DFT results

Compound  Case  Functional  Shortest silver-molybdenum distance [angstrom]  QTAIM (Bader) atomic charge of the Ag solute [e]  Expansion normal to the boundary relative to the clean boundary [angstrom]
Ag impurity at the bcc Mo Σ5 (310)[001] symmetric tilt GB  occupying Mo lattice sites, 3.19 solutes per nm²  r²SCAN  2.69  -0.54  0.06